Within r2SCAN+rVV10, HfPt4Se7Te3 (space group P3m1, trigonal) is found to have a theoretical density of 8.948 g/cc, a ⟨dNN⟩ of 2.597 Å, a lattice constant a of 3.825 Å, a c-axis lattice parameter of 27.74 Å and an average Pt-site bond length (6 nearest neighbors) of 2.583 Å.